Calculated properties

PdPt3Ni4Ge2Ti2 in I4mm / optPBE-vdW / calculated band gap 0.0 eV
MoCu in P4/mmm, tungsten-on-molybdenum substitution (WMo), 1 in 16 / HSE06 / density of states within about 0.4 eV of the Fermi level 0.530 states/eV per atom